formula  system  theory  remark  total electron-impact ionization cross section at 50 eV [Å²]  total electron-impact ionization cross section at 70 eV [Å²]  total electron-impact ionization cross section at 100 eV [Å²]  total electron-impact ionization cross section at 200 eV [Å²]  total electron-impact ionization cross section at 500 eV [Å²]  total electron-impact ionization cross section at 1000 eV [Å²]
gaseous SiEt(NMe2)2  name: bis(dimethylamido)(ethyl)silicon  binary-encounter-Bethe (BEB) theory on Hartree-Fock orbitals with an ωB97M-V threshold  not checked against measurements  22.9  24.2  23.5  18.6  10.8  6.54
gaseous Ir(EtCp)(CO)  name: carbonyl(ethylcyclopentadienyl)iridium  binary-encounter-Bethe (BEB) theory on Hartree-Fock orbitals with an ωB97M-V threshold  not checked against measurements; Hartree-Fock's electronic state may differ from DFT's; a ground state's spin is unsure  22.2  23.7  23.3  18.8  11.2  6.82
gaseous Ru(CO)3(tBu-dad)  name: tricarbonyl(1,4-di-tert-butyl-1,4-diazabutadiene)ruthenium  binary-encounter-Bethe (BEB) theory on Hartree-Fock orbitals with an ωB97M-V threshold  not checked against measurements; Hartree-Fock's electronic state may differ from DFT's  36.7  40.0  39.8  32.7  19.7  12.0
gaseous ZrCl(NMe2)  name: chloro(dimethylamido)zirconium  binary-encounter-Bethe (BEB) theory on Hartree-Fock orbitals with an ωB97M-V threshold  not checked against measurements; Hartree-Fock's electronic state may differ from DFT's; a ground state's spin is unsure  15.3  15.9  15.3  11.9  6.93  4.18
gaseous Sc(MeCp)2  name: bis(methylcyclopentadienyl)scandium  binary-encounter-Bethe (BEB) theory on Hartree-Fock orbitals with an ωB97M-V threshold  not checked against measurements; Hartree-Fock's electronic state may differ from DFT's  29.8  31.3  30.3  23.9  14.0  8.46
gaseous AlMe(NHMe)  name: methyl(methylamido)aluminium  binary-encounter-Bethe (BEB) theory on Hartree-Fock orbitals with an ωB97M-V threshold  not checked against measurements  11.3  11.6  11.1  8.54  4.90  2.94
gaseous Zr(NH2)3  name: triamidozirconium  binary-encounter-Bethe (BEB) theory on Hartree-Fock orbitals with an ωB97M-V threshold  not checked against measurements; Hartree-Fock's electronic state may differ from DFT's  12.4  13.0  12.6  10.0  5.91  3.59
gaseous Nb(OEt)2  name: diethoxoniobium  binary-encounter-Bethe (BEB) theory on Hartree-Fock orbitals with an ωB97M-V threshold  not checked against measurements; Hartree-Fock's electronic state may differ from DFT's  17.6  18.8  18.5  15.0  8.92  5.44
gaseous Ni(PH3)  name: (phosphine)nickel  binary-encounter-Bethe (BEB) theory on Hartree-Fock orbitals with an ωB97M-V threshold  not checked against measurements; its ionization threshold is unsure; Hartree-Fock's electronic state may differ from DFT's  8.24  8.82  8.84  7.65  5.02  3.22
gaseous TiCp(OH)2  name: (cyclopentadienyl)dihydroxotitanium  binary-encounter-Bethe (BEB) theory on Hartree-Fock orbitals with an ωB97M-V threshold  not checked against measurements; Hartree-Fock's electronic state may differ from DFT's  16.7  17.8  17.6  14.4  8.63  5.29
gaseous InMe2  name: dimethylindium  binary-encounter-Bethe (BEB) theory on Hartree-Fock orbitals with an ωB97M-V threshold  not checked against measurements  10.2  10.7  10.3  8.17  4.88  3.00
gaseous As(vinyl)2  name: divinylarsenic  binary-encounter-Bethe (BEB) theory on Hartree-Fock orbitals with an ωB97M-V threshold  not checked against measurements  13.0  13.5  12.8  9.85  5.64  3.39
gaseous TiCp(NH2)  name: amido(cyclopentadienyl)titanium  binary-encounter-Bethe (BEB) theory on Hartree-Fock orbitals with an ωB97M-V threshold  not checked against measurements; Hartree-Fock's electronic state may differ from DFT's  16.5  17.4  17.0  13.6  8.02  4.88
gaseous Rh(MeCp)2  name: bis(methylcyclopentadienyl)rhodium  binary-encounter-Bethe (BEB) theory on Hartree-Fock orbitals with an ωB97M-V threshold  not checked against measurements; Hartree-Fock's electronic state may differ from DFT's  31.0  32.8  31.9  25.5  15.0  9.12
gaseous SiMe2(NMe2)2  name: bis(dimethylamino)dimethylsilane  binary-encounter-Bethe (BEB) theory on Hartree-Fock orbitals with an ωB97M-V threshold  not checked against measurements  22.8  24.3  23.6  18.7  10.9  6.61
gaseous SiH(NHtBu)2  name: bis(tert-butylamido)hydridosilicon  binary-encounter-Bethe (BEB) theory on Hartree-Fock orbitals with an ωB97M-V threshold  not checked against measurements  27.2  28.9  28.1  22.3  13.0  7.86
gaseous ZrEtCl  name: chloro(ethyl)zirconium  binary-encounter-Bethe (BEB) theory on Hartree-Fock orbitals with an ωB97M-V threshold  not checked against measurements; Hartree-Fock's electronic state may differ from DFT's; a ground state's spin is unsure  13.8  14.1  13.5  10.4  5.96  3.58
gaseous Zn(NMe2)2  name: bis(dimethylamido)zinc  binary-encounter-Bethe (BEB) theory on Hartree-Fock orbitals with an ωB97M-V threshold  not checked against measurements  17.6  18.8  18.5  15.1  9.20  5.71
gaseous W(CO)(NO)  name: carbonyl(nitrosyl)tungsten  binary-encounter-Bethe (BEB) theory on Hartree-Fock orbitals with an ωB97M-V threshold  not checked against measurements; Hartree-Fock's electronic state may differ from DFT's  10.0  10.8  10.7  8.90  5.43  3.35
gaseous ZrMe  name: methylzirconium  binary-encounter-Bethe (BEB) theory on Hartree-Fock orbitals with an ωB97M-V threshold  not checked against measurements; Hartree-Fock's electronic state may differ from DFT's; a ground state's spin is unsure  9.64  9.46  8.73  6.50  3.67  2.19
gaseous RuCpMe  name: (cyclopentadienyl)(methyl)ruthenium  binary-encounter-Bethe (BEB) theory on Hartree-Fock orbitals with an ωB97M-V threshold  not checked against measurements; Hartree-Fock's electronic state may differ from DFT's  19.0  20.0  19.4  15.5  9.12  5.54
gaseous Ta(NEt2)2  name: bis(diethylamido)tantalum  binary-encounter-Bethe (BEB) theory on Hartree-Fock orbitals with an ωB97M-V threshold  not checked against measurements; Hartree-Fock's electronic state may differ from DFT's  29.9  31.5  30.4  24.0  14.0  8.48
gaseous MnBr  name: manganese monobromide  binary-encounter-Bethe (BEB) theory on Hartree-Fock orbitals with an ωB97M-V threshold  not checked against measurements; Hartree-Fock's electronic state may differ from DFT's  8.13  8.07  7.53  5.78  3.40  2.08
gaseous Ru(CO)3(PMe3)  name: tricarbonyl(trimethylphosphine)ruthenium  binary-encounter-Bethe (BEB) theory on Hartree-Fock orbitals with an ωB97M-V threshold  not checked against measurements; Hartree-Fock's electronic state may differ from DFT's  22.9  24.8  24.7  20.2  12.2  7.48
gaseous Ru(dmbd)(CO)  name: carbonyl(2,3-dimethylbutadiene)ruthenium  binary-encounter-Bethe (BEB) theory on Hartree-Fock orbitals with an ωB97M-V threshold  not checked against measurements; Hartree-Fock's electronic state may differ from DFT's  21.8  23.2  22.8  18.4  10.9  6.67
gaseous ZrF2(OH)  name: difluoro(hydroxo)zirconium  binary-encounter-Bethe (BEB) theory on Hartree-Fock orbitals with an ωB97M-V threshold  not checked against measurements; Hartree-Fock's electronic state may differ from DFT's  6.36  7.23  7.54  6.66  4.28  2.70
gaseous Ta(NtBu)(NEtMe)3  name: (tert-butylimido)tris(ethylmethylamido)tantalum (TBTEMT)  binary-encounter-Bethe (BEB) theory on Hartree-Fock orbitals with an ωB97M-V threshold  not checked against measurements; Hartree-Fock's electronic state may differ from DFT's  44.6  47.7  46.7  37.2  21.9  13.3
gaseous SnH2(NHMe2)  name: (dimethylamine)dihydridotin  binary-encounter-Bethe (BEB) theory on Hartree-Fock orbitals with an ωB97M-V threshold  not checked against measurements  13.1  13.3  12.5  9.47  5.38  3.22
gaseous V(NEtMe)  name: (ethylmethylamido)vanadium  binary-encounter-Bethe (BEB) theory on Hartree-Fock orbitals with an ωB97M-V threshold  not checked against measurements; Hartree-Fock's electronic state may differ from DFT's  14.1  14.7  14.2  11.3  6.71  4.09
gaseous Ru(C4H6)  name: (butadiene)ruthenium  binary-encounter-Bethe (BEB) theory on Hartree-Fock orbitals with an ωB97M-V threshold  not checked against measurements; Hartree-Fock's electronic state may differ from DFT's  16.9  17.5  16.9  13.4  7.84  4.75
gaseous MgI  name: magnesium monoiodide  binary-encounter-Bethe (BEB) theory on Hartree-Fock orbitals with an ωB97M-V threshold  not checked against measurements  9.46  8.89  7.83  5.42  2.87  1.67
gaseous Ru(PhEt)  name: (ethylbenzene)ruthenium  binary-encounter-Bethe (BEB) theory on Hartree-Fock orbitals with an ωB97M-V threshold  not checked against measurements; Hartree-Fock's electronic state may differ from DFT's  24.2  25.4  24.6  19.5  11.5  6.96